Computed values

crystal  case  method  remark  ECoN in cation layer 1 from the surface (mean of both sides)  ECoN in cation layer 2 from the surface (mean of both sides)  ECoN in cation layer 3 from the surface (mean of both sides)
free-standing Al2O3(100) (θ parent phase, C2/m, thickness of 6 cation layers)  indexed on a 11.8 × 2.9 × 5.6 Å cell, 2×1 cell, with 1 × (O replaced by 2 Cl) on each face per 33 Å² cell  r2SCAN+rVV10  not checked against measurements  4.2  4.9  4.9
freestanding (100) film of cubic-phase CeO2 (fluorite, space group Fm-3m) with a thickness of 6 cation layers  with 1 × (O replaced by NH) on each face per 29 Å² cell  r2SCAN+rVV10  not checked against measurements  5.6  7.7  7.9